DFT results

Task: estimate the r2SCAN+D3(BJ) result for the (001) surface of K2CdSnS4 (I-42m) (6.7 Å film).
Answer: E_vac − E_CBM 5.75 eV

Q: What does vdW-DF-C09 give for scheelite SrWO₄(1 0 1) (4.9 Å thin film)?
A: The E_vac − E_CBM is 1.55 eV.

Task: estimate the hybrid DFT (HSE06) result for rhombohedral CaSnO₃(101̄1) (R3̄) (9.1 Å thin film).
Answer: E_vac − E_CBM 2.22 eV

Task: estimate the rMGGAC result for monoclinic MgGaAs(0 0 1) (C2) (22.5 Å thin film).
Answer: E_vac − E_CBM 2.82 eV

Task: estimate the SCAN+rVV10 result for triclinic CsLiCdO₂(0 1 0) (P1̄) (11.2 Å thin film).
Answer: E_vac − E_CBM 2.14 eV

Q: What does HSE03 give for a 2D sheet of rhombohedral Lu₂PbCl₂ (R3̄m) (2 monolayers)?
A: The E_vac − E_CBM is 3.27 eV.

Task: estimate the HISS+SOC result for monoclinic ScBiS₃(1 0 0) (P2₁/m) (18.3 Å thin film).
Answer: E_vac − E_CBM 6.37 eV

Task: estimate the rVV10 result for a sheet of ScAgP2Se6 (P-31c) (2 layers).
Answer: E_vac − E_CBM 4.23 eV

Task: estimate the r2SCAN+D4 result for trigonal MgZn₂F₆(101̄0) (P3̄1m) (4.4 Å thin film).
Answer: E_vac − E_CBM 3.00 eV

Task: estimate the hybrid DFT (HSE06) result for trigonal In₃AlSb₄(112̄0) (P3m1) (6.8 Å thin film).
Answer: E_vac − E_CBM 4.15 eV

Q: What does HSE06+D3 give for a 2D sheet of monoclinic SnGeSe₄ (C2/c) (2 monolayers)?
A: The E_vac − E_CBM is 5.39 eV.

Task: estimate the DFT (LDA) result for a 2D sheet of monoclinic KSnFBr₂ (P2₁/m) (2 monolayers).
Answer: E_vac − E_CBM 3.33 eV

Task: estimate the DFT-PBEsol result for the (11-20) surface of GaAl3PSb3 (R3m) (8.5 Å film).
Answer: E_vac − E_CBM 4.21 eV

Q: What does hybrid DFT (HSE06) give for a slab model of the (001) surface of In₂HfO₅ (~11 Å thick, indexed on the ordered crystal's axes, outermost In replaced by Ga)?
A: The E_vac − E_CBM is 4.07 eV.

Q: What does hybrid DFT (HSE06) give for monoclinic Co₂P₂O₇(0 1 0) (P2₁/c) (9.7 Å thin film) (remark: not the ground state)?
A: The E_vac − E_CBM is 3.18 eV.

Task: estimate the DFT (r2SCAN) result for monoclinic SrLaAgSe₃(0 0 1) (P2₁/m) (9.7 Å thin film).
Answer: E_vac − E_CBM 3.35 eV

Task: estimate the hybrid DFT (HSE06) result for rhombohedral V₃PO₇(112̄0) (R3m) (8.0 Å thin film).
Answer: E_vac − E_CBM 3.36 eV

Q: What does DFT (r2SCAN) give for monoclinic InGa₃AlSb₅(0 1 0) (Cm) (4.4 Å thin film)?
A: The E_vac − E_CBM is 3.77 eV.

Q: What does HISS give for monoclinic RbHgF₂Br(1 1 0) (P2₁/m) (3.9 Å thin film)?
A: The E_vac − E_CBM is 3.22 eV.

Task: estimate the hybrid DFT (HSE06) result for monoclinic Ga₂AsSb(1 0 0) (P2₁) (3.8 Å thin film) (remark: doubtful: this k-mesh is coarse for a metal).
Answer: E_vac − E_CBM 3.71 eV

Task: estimate the DFT (LDA) result for the (010) surface of Pb5S2Se3 (Immm) (12.1 Å film).
Answer: E_vac − E_CBM 3.57 eV

Task: estimate the DFT (r2SCAN) result for monoclinic TaIrO₄(1 0 0) (C2/m) (5.9 Å thin film).
Answer: E_vac − E_CBM 5.27 eV

Q: What does WC give for cubic K₂GeF₆(1 1 0) (11.6 Å thin film)?
A: The E_vac − E_CBM is 2.04 eV.

Task: estimate the DFT-PBEsol result for tetragonal BaAl₂S₄(1 0 0) (I422) (3.8 Å thin film).
Answer: E_vac − E_CBM 2.78 eV